When LuNiSi2 (Cmcm) is calculated with r2SCAN, the G is 69 GPa and the elastic modulus is 178 GPa.
When Sc4HfN4 (Cm) is calculated with r2SCAN, the crystal density is 5.96 g cm⁻³, the E_coh is 6.54 eV per atom and the DOS at E_F is 0.328 per eV per atom.